First-principles data

Calculations on organosilicate glass (SiCOH) with two methyl groups to three Si with DD-PBE0 on r2SCAN+rVV10 cells (remark: the glass is a bond-switching model) yield a theoretical gap with tail states of 9.95 eV.